Formula, Space group, Case, Functional, Remark, Result, observed
AlGa2InO6, #15, -, HSE06, -, lattice parameter along the a axis 9.442 Å; cell parameter along the b axis 8.990 Å; lattice parameter c 5.243 Å; ρ_calc 5.688 g cm⁻³; average distance from each atom to its closest neighbor 1.869 Å; angle between the a and c axes of the conventional cell 98.20 °, -
Sc4Ge2O, #139, "(100) surface, 6.2 Å film", HSE06, -, work function Φ 3.4 eV, -
Fe2CuAl2Ga, I4/mmm, -, PBEsol, -, density of electronic states g(E) within roughly 0.4 eV on either side of the Fermi level 0.833 states/eV per atom; spin polarization around the Fermi energy -12.11 %; maximum spin magnetic moment on a single atom 0.151 μB; mixing energy relative to Fe2CuAl3 and Fe2CuGa3 in the P4/mmm structure -2.284 meV atom⁻¹, -
NiPdFeCo, #10, -, r²SCAN, -, mean atomic volume 12 Å³ per atom, -
Pt3Sn4, R-3m, "neutral Sn vacancy (7-fold site), 28-atom cell", r²SCAN, -, average outward displacement of the defect's nearest neighbors -0.038 Å; largest displacement of a host atom 0.225 Å, -
Os2U, #194, "La-for-U substitution (La_U), 25% La", MS0, -, density of electronic states g(E) within roughly 0.4 eV on either side of the Fermi level 1.503 states/eV per atom; total magnetization of the cell 0.003 μB; maximum spin magnetic moment on a single atom 0.003 μB, -
Ru4WTa5, #123, "(110) surface, 6.8 Å film", r²SCAN, -, average distance from each atom to its closest neighbor 2.657 Å; distance between the top and bottom atomic planes of the slab 4.552 Å; shortest interatomic distance 2.563 Å, -
PtSn2Se6, #162, "nanosheet, 2 layers", r2SCAN+rVV10+SOC, -, energy of cleavage 0.3 J/m2, -
Nb, P63/mmc, "(10-10) surface, 4.7 Å film", r²SCAN, -, surface formation energy 2.2 J/m2, "Nb (Im-3m): mean surface energy 2.1 J/m² (high temperature, near melting point)"
ZnAs2, I4122, "neutral As-on-Zn antisite, 24-atom cell", HSE06, -, calculated largest spacing between adjacent energy levels near the Fermi level 0.262 eV; calculated occupied-unoccupied gap 0.000 eV, undoped ZnAs2 (P21/c): band gap 0.9 eV (298 K)
Cd3BeO4, #31, "Bi-for-Cd substitution (Bi_Cd) (site 2 of 2), 1 in 12", r²SCAN, -, ΔE_sub 1.2 eV, -
ordered Ba0.5Sr0.5Cl2, #166, "(11-20) surface, 5.0 Å film", PBEsol+D3(BJ), -, E_vac − E_CBM 1.7 eV, -
Co3Fe, #164, "(10-10) surface, 8.5 Å film", HSE06, -, density of electronic states g(E) within roughly 0.2 eV on either side of the Fermi level 0.313 states/eV per atom; spin polarization around the Fermi energy -25.32 %; maximum spin magnetic moment on a single atom 3.244 μB, -
MgAl2O4 spinel, Fd-3m, -, HSE06, -, B0 204 GPa, bulk modulus 197 GPa (spinel)
Ca2ScPt7P3, I-4m2, "neutral Pt vacancy (site 3 of 4), 26-atom cell", r²SCAN, -, largest displacement of a host atom 0.090 Å, -
Ni8Sb, I4/mmm, -, GAM, -, magnetization M 0.3 μB/atom, -
PtNp, #63, "(010) surface, 5.1 Å film", LDA, -, density of electronic states g(E) within roughly 0.2 eV on either side of the Fermi level 4.481 states/eV per atom; spin polarization around the Fermi energy 85.30 %; maximum spin magnetic moment on a single atom 3.561 μB, -
ZnAu2Ca2, -, "(100)-oriented slab, about 11 Å thick (on the ordered crystal's own axes), with Ba for the outermost Ca", PBEsol, doubtful, density of electronic states g(E) within roughly 0.2 eV on either side of the Fermi level 0.587 states/eV per atom, -
ScRbS2, #166, "(11-20) surface, 5.7 Å film", WC, -, E_vac − E_CBM 2.4 eV, -
RbSiH3, P21/m, -, PET-OMAD-S (machine-learned potential), -, modulus of rigidity (Hill average) 7.32 GPa; aggregate Young's modulus Y (VRH) 18.06 GPa; Poisson's ratio (Voigt–Reuss–Hill average) 0.234; longitudinal sound velocity vl (polycrystalline) 3.039 km/s; transverse wave speed cT in a polycrystalline solid 1.791 km/s; Debye temperature derived from elastic moduli 229.9 K, -
OsZrAs, #157, "Al-for-As substitution (Al_As) (next to 6 Os and 3 Zr), 1 in 9", rSCAN, "doubtful: the cells may differ in a second way, such as a distortion that only some of them made, so their differences needn't come from the stated change", density of electronic states g(E) within roughly 0.4 eV on either side of the Fermi level 0.414 states/eV per atom, -
Al2Pt3Ca, #191, -, r²SCAN, -, density of electronic states g(E) within roughly 0.4 eV on either side of the Fermi level 0.284 states/eV per atom, -
Y4ScSe7, Cm, "P substituting for Se (site 5 of 7), 1 in 21", PET-OMAD-S (machine-learned potential), -, ΔE_sub 0.9 eV, -
ZrHf4S8Te2, -, "neutral Zr antisite on the Hf site (Zr_Hf) (5-fold site) in a sheet, 30-atom cell", PBEsol, -, work function Φ 5.1 eV, -
B2S2O9, C2, "sheet, 3 layers", rVV10, -, energy of cleavage 0.3 J/m2, -
Al2SrTe4, #97, "(100) surface, 12.3 Å film", r²SCAN, -, E_vac − E_CBM 3.6 eV, -
Ni2In5Au3Ag2, Imm2, -, PET-OMat-S (machine-learned potential), doubtful: the cell and its end members may not have kept one structure, mixing energy relative to NiAu4Ag and NiIn4Ag in the P4/mmm structure -69.29 meV atom⁻¹, -
PdPtTe3Se, #156, "nanosheet, 3 layers", rVV10, -, energy of cleavage 0.8 J/m2, -
Ga3AlPd2La2Ge2, #5, -, mBEEF, doubtful: it includes the strain energy of another functional's geometry, mixing energy relative to LaPdGa2Ge and LaPdAl2Ge in the Imm2 structure 12.62 meV atom⁻¹, -
Na2PdCl6, R-3, -, r2SCAN+D3(BJ), -, enthalpy of formation -1.3 eV atom⁻¹, -
PtK4P2, #166, "Sr-for-K substitution (Sr_K) (6-fold site), 1 in 16", PET-OMat-S (machine-learned potential), -, ΔE_sub -1.1 eV, -
NiHfAs2, -, "(100) film, about 10 Å thick (on the ordered crystal's own axes)", LDA, -, work function Φ 4.7 eV, -